First-principles data

With r²SCAN+rVV10, we obtain for the reaction Y-O + HCl → Y-Cl + H-O of one molecule with one Y-O bond in amorphous Y2O3 (at one 2.16 Å bond picked as typical, with the attacked Y bonded to 5 O, and the leaving O to 4 Y at angles of 103°, 116° and 137° to the bond, before the molecule comes) (remark: a learned potential made the glass) a Bader charge of the attacked Y of 2.16 e and a Bader charge of the leaving O of -1.45 e.